First-principles data

Ac1 O8 Pa1 Si2 (#119); r2SCAN; CBM effective mass 20.00 m₀
PbIBr (Pnma); r2SCAN+rVV10; bulk/shear modulus ratio 1.83; longitudinal sound velocity vL 2.22 km/s; transverse acoustic velocity 1.25 km/s; mean sound speed 1.39 km/s; Debye temperature (ΘD) 128 K; κL,min 0.25 W/m-K
F9 K4 O4 P1 Ti2 (#14); r2SCAN; energy above the ground-state hull 0.0 meV/atom; E_coh 5.05 eV/atom; density 2.80 g/cm³
K1 Np1 O5 Ti1 (#15); r2SCAN; valence-band hole effective mass at an angle of 10° to the reciprocal axis a* 3.5 m₀; hole effective mass along the b axis 9.7 m₀; mh at 10° to [001] 12 m₀